Calculated properties

(11-1) Au2NbSbO6 surface (C2/m, #12) / r2SCAN / surface energy: 0.86 J m-2
(331) LiVCoGe surface (F-43m, #216) / r2SCAN / surface energy: 1.09 J m-2
(001) Ba2TiVO6 surface (I41/amd, #141) / r2SCAN (remark: may be polar) / surface energy: 1.09 J m-2
(001) LiBe4H4(BH4)5 surface (P-4, #81) / r2SCAN / surface energy: 0.06 J m-2
(411) Fe7Al surface (Im-3m, #229) / r2SCAN / surface energy: 2.56 J m-2
(111) B2 MgAu surface / r2SCAN / surface energy: 1.06 J m-2
Rh2P (dirhodium phosphide) (Fm-3m, #225), (110) slab / PBEsol / surface energy: 2.01 J m-2
Mn3Si (Pm-3n), (221) surface / r2SCAN / surface energy: 1.48 J m-2
(10-11) LuScVFe3 surface (P63mc, #186) / r2SCAN / surface energy: 1.95 J m-2
(2-21) Na4Ni5O10 surface (P-1, #2) / r2SCAN / surface energy: 0.59 J m-2
(0001) Cu3ZnTe4 surface (P3m1, #156) / r²SCAN+rVV10 / surface energy: 0.41 J m-2
(130) NbNiSi surface (Cmcm, #63) / r2SCAN / surface energy: 2.40 J m-2
(321) B2 cesium auride surface / r2SCAN / surface energy: 0.19 J m-2
BaSeS2 (P-421m), (102) surface / r²SCAN+rVV10 / surface energy: 0.57 J m-2
(01-12) delafossite EuCuO2 surface / r2SCAN / surface energy: 0.64 J m-2
(01-14) Cr2Ru3Al surface (P-3m1, #164) / r2SCAN / surface energy: 2.70 J m-2
(001) Fe5B12N12S5 surface (C2/m, #12) / r2SCAN / surface energy: 0.06 J m-2
MnFe3PtB4 (P42mc), (112) surface / r2SCAN / surface energy: 2.00 J m-2
LaScCo2C2 (P-4m2), (001) surface, another cut, no spin / PBEsol / surface energy: 2.01 J m-2
(110) Al2VO4 surface (Imma, #74) / r2SCAN (remark: may be polar) / surface energy: 1.60 J m-2
(110) Co2CuGa4 surface (P4/mmm, #123) / r2SCAN / surface energy: 1.28 J m-2
NaTcO(AsO4) (Pna21), (100) surface / r2SCAN / surface energy: 0.64 J m-2
(01-12) AlCrO2 surface (R-3m, #166) / r2SCAN / surface energy: 1.14 J m-2
(11-2) Sb2TeS2 surface (P2/c, #13) / r²SCAN+rVV10 (remark: perhaps lowered by a distortion) / surface energy: 0.37 J m-2
Mn2FeIr (P4/mmm), (111) surface / r2SCAN / surface energy: 2.09 J m-2
(100) CuFe2HfC2O4F12 surface (C2/c, #15) / r²SCAN+rVV10 / surface energy: 0.41 J m-2
(102) Cu2AuAsS4 surface (I-42m, #121) / r²SCAN+rVV10 (remark: perhaps lowered by a distortion) / surface energy: 0.39 J m-2
(001) Al2Si2O5(OH)4 surface (Cc, #9) / r²SCAN+rVV10 / surface energy: 0.50 J m-2; vs expt.: Al2Si2O5(OH)4 (kaolinite, P1): surface energy 0.25 J/m² ((001) face, basal face, in dry atmosphere)
(10-14) Fe3GaRh2O9 surface (P63/mcm, #193) / r²SCAN+U / surface energy: 1.36 J m-2
(100) Ni3Cu surface (Pm-3m, #221) / r2SCAN / surface energy: 2.32 J m-2
FeSi2 (iron disilicide) (Pnma, #62), (101) slab, nonmagnetic calculation / r2SCAN / surface energy: 1.98 J m-2
(11-20) Mn3Co2 surface (R-3m, #166) / r2SCAN / surface energy: 2.19 J m-2